DFT results

At the r²SCAN ΔSCF on r²SCAN+rVV10 geometries level, a C atom (bonded to 3 H and N; one of 4 alike) of intact adsorbed SiMe2(NMe2)2 on Mo(110), with half a layer of O in threefold hollows (2×1) (coverage 0.89 per nm²) (remark: its lab check passed, but had no case like this) shows a core-level C 1s binding energy (from the Fermi level, calibrated to one measured line) of 285.33 eV.
According to PBEsol ΔSCF on r²SCAN+rVV10 geometries, a C atom (bonded to H and 2 C, and to Ru of the surface; one of 2 alike) of intact adsorbed (2,4-dimethylpentadienyl)(ethylcyclopentadienyl)ruthenium on clean RuAl(110) surface (surface concentration Γ = 1.00 nm⁻²) (remark: its lab check passed, but had no case like this; partly dissociated, with a bond stretched by over 18%) has a core-level C 1s binding energy (from the Fermi level, calibrated to one measured line) of 284.31 eV.
According to r²SCAN ΔSCF on r²SCAN+rVV10 geometries, a C atom (in a molecule with no bond to the surface; bonded to H, 2 C and Ru; one of 8 alike) of intact adsorbed Ru(EtCp)2 on InGaZnO4 (amorphous, 6.9 surface OH per nm²) (surface concentration Γ = 0.86 nm⁻²) (remark: its lab check passed, but had no case like this; one small patch, and a learned potential made the glass; the surface is metastable, as it has a lower form) has a core-level C 1s binding energy (from the vacuum level of the adsorbate-free surface, calibrated to one measured line) of 289.25 eV.
At the r²SCAN ΔSCF on r²SCAN+rVV10 geometries level, a C atom (in C3H10N, which has no bond to the surface; bonded to 2 H, N and C) of reacted HNEtMe (turned into C3H10N (with H from the slab, with no bond to the surface)) on silanol-terminated SiO2 (α-cristobalite, (101) face) with 4.9 single ≡Si–OH sites per nm² (surface concentration Γ = 0.61 nm⁻²) (remark: its lab check passed, but had no case like this; other products may be lower) shows a core-level C 1s binding energy (from the vacuum level of the adsorbate-free surface, calibrated to one measured line) of 292.11 eV.
At the HSE06 ΔSCF on r²SCAN+rVV10 geometries level, a C atom (in C2H6Pt; bonded to 3 H and Pt; one of 2 alike) of reacted Pt(MeCp)Me3 (split into C8H13Pt (on Si) and CH3 (on Si)) on clean Si(100)-p(2×2) with buckled dimers (surface concentration Γ = 0.85 nm⁻²) (remark: its lab check passed, but had no case like this; other products may be lower) shows a core-level C 1s binding energy (from the vacuum level of the adsorbate-free surface, calibrated to one measured line) of 288.70 eV.
At the PBEsol ΔSCF on r²SCAN+rVV10 geometries level, a C atom (in C7H9Ru; bonded to 2 H and 2 C) of the adsorbed product of the step O-H* + Ru(EtCp)2 → O-Ru(EtCp)* + EtCpH on hydroxylated (0001) surface of α-Al2O3 with a bridging OH density of 15.3 nm⁻² (surface concentration Γ = 0.73 nm⁻²) (remark: its lab check passed, but had no case like this; the product may have lower forms) shows a core-level C 1s binding energy (from the vacuum level of the adsorbate-free surface, calibrated to one measured line) of 289.39 eV.
According to r²SCAN ΔSCF on r²SCAN+rVV10 geometries, a C atom (bonded to H, 2 C and Ru; C-C 1.42 to 1.51 Å, C-Ru 2.21 Å; one of 3 alike) of intact adsorbed (benzene)(1,3-cyclohexadiene)ruthenium on O-precovered Ru(0001) (0.25 ML, hcp sites, 2×2) (surface concentration Γ = 0.99 nm⁻²) (remark: its lab check passed, but had no case like this; the hole is probably overscreened in this small cell) has a core-level C 1s binding energy (from the Fermi level, calibrated to one measured line) of 283.93 eV.
At the RPBE ΔSCF on r²SCAN+rVV10 geometries level, a C atom (in C10H8Ru; bonded to H, 2 C and Ru; C-C 1.42 to 1.45 Å, C-Ru 2.21 Å; one of 4 alike) of reacted RuCp2 (split into C10H8Ru (on Ir) and 2 × H (on Ir)) on bare Ir(111) (coverage 0.98 per nm²) (remark: its lab check passed, but had no case like this; other products may be lower) shows a core-level C 1s binding energy (from the Fermi level, calibrated to one measured line) of 284.40 eV.
At the PBEsol ΔSCF on r²SCAN+rVV10 geometries level, a C atom (bonded to 3 H and N; C-N 1.46 Å) of intact adsorbed Zr(NMe2)4 on non-crystalline Si3N4 functionalized with NH2 at 4.3 groups/nm² and NH at 4.3 groups/nm² (surface concentration Γ = 0.86 nm⁻²) (remark: its lab check passed, but had no case like this; one small patch, and a learned potential made the glass; the surface is metastable, as it has a lower form; partly dissociated, with a bond stretched by over 18%; a bond of the surface opens) shows a core-level C 1s binding energy (from the vacuum level of the adsorbate-free surface, calibrated to one measured line) of 289.04 eV.
According to HSE06 ΔSCF on r²SCAN+rVV10 geometries, a C atom (in C4H12NSi; bonded to 3 H and C; one of 3 alike) of reacted SiH2(NHtBu)2 (split into C4H12NSi (on Hf and O) and C4H10N (on Hf)) on clean monoclinic HfO2(-111) surface (surface concentration Γ = 0.76 nm⁻²) (remark: its lab check passed, but had no case like this; other products may be lower) has a core-level C 1s binding energy (from the vacuum level of the adsorbate-free surface, calibrated to one measured line) of 290.47 eV.
At the RPBE ΔSCF on r²SCAN+rVV10 geometries level, a C atom (in C5H2F5O2; bonded to 3 F and C) of reacted hexafluoroacetylacetone (enol) (split into C5H2F5O2 (on Ti) and F (on Ti)) on clean TiN(100) surface (surface concentration Γ = 0.86 nm⁻²) (remark: its lab check passed, but had no case like this; other products may be lower) shows a core-level C 1s binding energy (from the Fermi level, calibrated to one measured line) of 291.87 eV.
According to HSE06 ΔSCF on r²SCAN+rVV10 geometries, a C atom (bonded to 3 H and C; one of 4 alike) of gaseous tetraethoxygermane (Ge(OEt)4) (free molecule) has a core-level C 1s binding energy (from the vacuum level, calibrated to one measured line) of 290.46 eV and a core-level C 1s binding-energy shift (relative to C bonded to 4 H in gaseous CH4) of -0.38 eV.
At the HSE06 ΔSCF on r²SCAN+rVV10 geometries level, a C atom (in C7H7O; bonded to 2 H, O and C) of reacted benzaldehyde (turned into C7H7O (with H from the slab, on Si)) on Si0.5Ge0.5(100)-(2×1), with one H on each dimer atom (coverage 0.82 per nm²) (remark: its lab check passed, but had no case like this; one random arrangement of the alloy; other products may be lower) shows a core-level C 1s binding energy (from the vacuum level of the adsorbate-free surface, calibrated to one measured line) of 291.15 eV.
At the r²SCAN ΔSCF on r²SCAN+rVV10 geometries level, a C atom (bonded to 2 C and S) of gaseous benzenethiol (PhSH) (isolated molecule) shows a core-level C 1s binding energy (from the vacuum level, calibrated to one measured line) of 291.15 eV, a core-level C 1s binding-energy shift (relative to C bonded to 4 H in gaseous CH4) of 0.31 eV, an initial-state part of the C 1s shift (relative to C bonded to 4 H in gaseous CH4) of 1.92 eV and a final-state (screening) part of the C 1s shift (relative to C bonded to 4 H in gaseous CH4) of -1.61 eV.
At the PBEsol ΔSCF on r²SCAN+rVV10 geometries level, a C atom (bonded to 3 H and C; one of 2 alike) of gaseous diethylselenium (SeEt2) (free molecule) (remark: its lab check passed, but lacked some of these elements) shows a core-level C 1s binding energy (from the vacuum level, calibrated to one measured line) of 290.68 eV and a core-level C 1s binding-energy shift (relative to C bonded to 4 H in gaseous CH4) of -0.16 eV.
According to RPBE ΔSCF on r²SCAN+rVV10 geometries, a C atom (in CH3; bonded to 3 H, and to Si of the surface) of reacted AlMeCl2 (split into AlCl2 (on Ni and Si) and CH3 (on Si)) on bare NiSi(010), in the setting Pnma, whose b is the shortest axis (coverage 0.89 per nm²) (remark: its lab check passed, but had no case like this; the thin slab distorts; the surface is metastable, as it has a lower form; other products may be lower) has a core-level C 1s binding energy (from the Fermi level, calibrated to one measured line) of 283.27 eV.
According to r²SCAN ΔSCF on r²SCAN+rVV10 geometries, a C atom (in C2H6Ga; bonded to 3 H and Ga, and to Ti of the surface; one of 2 alike) of reacted GaMe3 (split into C2H6Ga (on Si and Ti) and CH3 (on Si and Ti)) on TiSi2(001) (Strukturbericht C54, clean surface) (surface concentration Γ = 0.64 nm⁻²) (remark: its lab check passed, but had no case like this; the thin slab distorts; the surface is metastable, as it has a lower form; other products may be lower) has a core-level C 1s binding energy (from the Fermi level, calibrated to one measured line) of 284.46 eV.
According to r²SCAN ΔSCF on r²SCAN+rVV10 geometries, a C atom (bonded to O and 2 C; C-O 1.31 Å, C-C 1.38 to 1.49 Å) of gaseous acetylacetone (enol) (Hacac) (free molecule) has a core-level C 1s binding energy (from the vacuum level, calibrated to one measured line) of 292.87 eV, a core-level C 1s binding-energy shift (relative to C bonded to 4 H in gaseous CH4) of 2.03 eV, an initial-state part of the C 1s shift (relative to C bonded to 4 H in gaseous CH4) of 3.19 eV and a final-state (screening) part of the C 1s shift (relative to C bonded to 4 H in gaseous CH4) of -1.16 eV.
At the PBEsol ΔSCF on r²SCAN+rVV10 geometries level, a C atom (bonded to 3 H and O) of intact adsorbed MeOH on hydroxylated m-ZrO2(-111) at a bridging OH coverage of 4.5 nm⁻² (surface concentration Γ = 0.75 nm⁻²) (remark: its lab check passed, but had no case like this; a bond of the surface opens) shows a core-level C 1s binding energy (from the vacuum level of the adsorbate-free surface, calibrated to one measured line) of 291.16 eV.
According to PBEsol ΔSCF on r²SCAN+rVV10 geometries, a C atom (in C8H25HfN4; bonded to 3 H and N; one of 8 alike) of reacted Hf(NMe2)4 (turned into C8H25HfN4 (with H from the slab, on O and Ti)) on hydroxylated anatase TiO2(001) surface (4.7 terminal OH/nm²) (surface concentration Γ = 0.78 nm⁻²) (remark: its lab check passed, but had no case like this; the real surface's full reconstruction is left out; other products may be lower) has a core-level C 1s binding energy (from the vacuum level of the adsorbate-free surface, calibrated to one measured line) of 290.59 eV.
According to PBEsol ΔSCF on r²SCAN+rVV10 geometries, a C atom (bonded to 3 H and C) of gaseous N,N'-dimethylacetamidine (HMe-amd) (isolated molecule) has a core-level C 1s binding energy (from the vacuum level, calibrated to one measured line) of 290.91 eV and a core-level C 1s binding-energy shift (relative to C bonded to 4 H in gaseous CH4) of 0.07 eV.
At the PBEsol ΔSCF on r²SCAN+rVV10 geometries level, a C atom (bonded to 3 H and N; C-N 1.44 Å; one of 8 alike) of gaseous tris(dimethylamido)aluminium dimer ([Al(NMe2)3]2) (free molecule) (remark: its lab check passed, but lacked some of these elements) shows a core-level C 1s binding energy (from the vacuum level, calibrated to one measured line) of 290.78 eV and a core-level C 1s binding-energy shift (relative to C bonded to 4 H in gaseous CH4) of -0.06 eV.
According to RPBE ΔSCF on r²SCAN+rVV10 geometries, a C atom (bonded to F and 2 C, and to Co of the surface) of intact adsorbed hexafluorobutadiene on bare Co(0001) (coverage 1.19 per nm²) (remark: its lab check passed, but had no case like this) has a core-level C 1s binding energy (from the Fermi level, calibrated to one measured line) of 286.12 eV.
According to PBEsol ΔSCF on r²SCAN+rVV10 geometries, a C atom (in C2H5; bonded to 3 H and C) of the adsorbed product of the step ZnEt2 → ZnEt* + Et* on bare Rh(111) (coverage 1.01 per nm²) (remark: its lab check passed, but had no case like this; the product may have lower forms) has a core-level C 1s binding energy (from the Fermi level, calibrated to one measured line) of 283.69 eV.
At the PBEsol ΔSCF on r²SCAN+rVV10 geometries level, a C atom (bonded to 3 C and Sn) of gaseous (tert-butyl)tris(dimethylamido)tin (Sn(tBu)(NMe2)3) (free molecule) shows a core-level C 1s binding energy (from the vacuum level, calibrated to one measured line) of 290.20 eV and a core-level C 1s binding-energy shift (relative to C bonded to 4 H in gaseous CH4) of -0.64 eV.